Q: What does DFT-PBEsol give for intermetallic BaCaZnBi<sub>2</sub> [Cmc2<sub>1</sub>, No. 36]?
A: The Hill shear modulus is 20.73 GPa, the Young's modulus E in the Hill approximation is 51.97 GPa, the Hill-averaged Poisson ratio is 0.253, the polycrystalline longitudinal sound velocity is 3.025 km/s, the transverse elastic wave velocity in the polycrystal is 1.739 km/s and the Debye temperature Θ<sub>D</sub> from the average sound velocity is 181.1 K.

Q: What does PET-OMat-S (machine-learned potential) give for AgHgInSe<sub>3</sub> (silver mercury indium selenide) [Cm, No. 8]?
A: The Hill shear modulus is 13.67 GPa, the Young's modulus E in the Hill approximation is 37.05 GPa, the Hill-averaged Poisson ratio is 0.355, the polycrystalline longitudinal sound velocity is 3.143 km/s, the transverse elastic wave velocity in the polycrystal is 1.489 km/s and the Debye temperature Θ<sub>D</sub> from the average sound velocity is 161.2 K.

Task: estimate the SevenNet-l3i5 (machine-learned potential) result for Ti<sub>4</sub>C<sub>3</sub>N [Pm-3m, No. 221].
Answer: Hill shear modulus 166.8 GPa, Young's modulus E in the Hill approximation 408.8 GPa, stiffness matrix element C11 493.8 GPa, stiffness matrix element C12 125.1 GPa, stiffness matrix element C44 156.1 GPa and Hill-averaged Poisson ratio 0.225

Q: What does PET-OMAD-S (machine-learned potential) give for Sc<sub>2</sub>InAl<sub>3</sub>N<sub>6</sub> (scandium indium aluminum nitride) [P-3m1, No. 164]?
A: The Hill shear modulus is 141.6 GPa, the Young's modulus E in the Hill approximation is 348.8 GPa, the stiffness matrix element C11 is 433.3 GPa, the stiffness matrix element C12 is 137.2 GPa, the stiffness matrix element C13 is 83.96 GPa and the stiffness matrix element C33 is 472.8 GPa.

Q: What does DFT-PBEsol give for LiYAg2P2 [P-3m1]?
A: The Hill shear modulus is 37.68 GPa, the Young's modulus E in the Hill approximation is 99.22 GPa, the stiffness matrix element C11 is 187.6 GPa, the stiffness matrix element C12 is 72.10 GPa, the stiffness matrix element C13 is 44.82 GPa and the stiffness matrix element C33 is 132.5 GPa.

Task: estimate the optPBE-vdW result for MgCa<sub>2</sub>NSb [P4/mmm, No. 123].
Answer: Hill shear modulus 51.98 GPa, Young's modulus E in the Hill approximation 122.5 GPa, stiffness matrix element C11 128.7 GPa, stiffness matrix element C12 17.11 GPa, stiffness matrix element C13 38.06 GPa and stiffness matrix element C33 129.2 GPa

Task: estimate the PET-OMAD-S (machine-learned potential) result for intermetallic Nb<sub>3</sub>Au [P4/mmm, No. 123].
Answer: Hill shear modulus 44.95 GPa, Young's modulus E in the Hill approximation 123.9 GPa, stiffness matrix element C11 218.3 GPa, stiffness matrix element C12 160.5 GPa, stiffness matrix element C13 132.4 GPa and stiffness matrix element C33 235.1 GPa

Task: estimate the SevenNet-0+D3(BJ) (machine-learned potential) result for In<sub>4</sub>Se<sub>3</sub>S [Pm, No. 6].
Answer: Hill shear modulus 11.99 GPa, Young's modulus E in the Hill approximation 32.23 GPa, frequency of the highest optical mode at Γ in the computed cell 259.9 cm⁻¹, alloy formation enthalpy from the R-3m parent compounds InS and InSe 4.552 meV/atom and Hill-averaged Poisson ratio 0.344

Q: What does SOGGA give for In<sub>2</sub>BP<sub>3</sub> [I-4m2, No. 119]?
A: The Hill shear modulus is 38.76 GPa, the Young's modulus E in the Hill approximation is 101.4 GPa, the stiffness matrix element C11 is 143.9 GPa, the stiffness matrix element C12 is 41.83 GPa, the stiffness matrix element C13 is 68.25 GPa and the stiffness matrix element C33 is 157.6 GPa.

Task: estimate the DFT-PBEsol result for Cd<sub>2</sub>HgZn<sub>2</sub>Te<sub>5</sub> (cadmium mercury zinc telluride) [R3m, No. 160].
Answer: Hill shear modulus 16.76 GPa, Young's modulus E in the Hill approximation 44.60 GPa, stiffness matrix element C11 66.07 GPa, stiffness matrix element C12 33.68 GPa and stiffness matrix element C13 28.58 GPa

Task: estimate the PET-OMat-S+D3(BJ) (machine-learned potential) result for H<sub>5</sub>NCl<sub>2</sub> [Imm2, No. 44].
Answer: Hill shear modulus 4.45 GPa, Young's modulus E in the Hill approximation 12.19 GPa and Hill-averaged Poisson ratio 0.368

Q: What does MACE-MPA-0 (machine-learned potential) give for Ta4Cu3AgAl4 [P2/m]?
A: The Hill shear modulus is 96.50 GPa, the Young's modulus E in the Hill approximation is 246.8 GPa, the frequency of the highest optical mode at Γ in the computed cell is 441.2 cm⁻¹, the alloy formation enthalpy from the Imma parent compounds TaCuAl and TaAgAl is 6.686 meV/atom, the Hill-averaged Poisson ratio is 0.279 and the polycrystalline longitudinal sound velocity is 5.477 km/s.

Q: What does SevenNet-0 (machine-learned potential) give for Sc<sub>2</sub>AsPO<sub>6</sub> [R3m, No. 160]?
A: The Hill shear modulus is 24.04 GPa, the Young's modulus E in the Hill approximation is 64.42 GPa, the stiffness matrix element C11 is 135.2 GPa, the stiffness matrix element C12 is 75.83 GPa, the stiffness matrix element C13 is 39.43 GPa and the stiffness matrix element C33 is 72.80 GPa.

Task: estimate the DFT (LDA) result for MgIn<sub>2</sub>SnAs<sub>4</sub> (magnesium indium tin arsenide) [I-42m, No. 121].
Answer: Hill shear modulus 24.80 GPa, Young's modulus E in the Hill approximation 64.88 GPa, stiffness matrix element C11 77.93 GPa, stiffness matrix element C12 45.62 GPa, stiffness matrix element C13 45.60 GPa and stiffness matrix element C33 77.22 GPa

Q: What does PET-OMAD-S (machine-learned potential) give for intermetallic MgLaAgIn [F-43m, No. 216]?
A: The Hill shear modulus is 5.37 GPa, the Young's modulus E in the Hill approximation is 15.59 GPa, the stiffness matrix element C11 is 58.09 GPa, the stiffness matrix element C12 is 50.28 GPa, the stiffness matrix element C44 is 6.65 GPa and the Hill-averaged Poisson ratio is 0.451.

Task: estimate the Stillinger-Weber (force field) result for Hg<sub>2</sub>CdSeTe<sub>2</sub> [P3m1, No. 156].
Answer: Hill shear modulus 17.44 GPa, Young's modulus E in the Hill approximation 46.36 GPa, stiffness matrix element C11 71.08 GPa, stiffness matrix element C12 33.96 GPa, stiffness matrix element C13 30.95 GPa and stiffness matrix element C33 72.37 GPa